{"compound": "cubic Co3Au", "space_group": "Pm-3m", "method": "GGA-PBEsol", "elastic Debye temperature [K]": 417.7}
{"compound": "ScAlN2", "space_group": "P4/mmm", "method": "GGA-PBE", "elastic Debye temperature [K]": 970.2}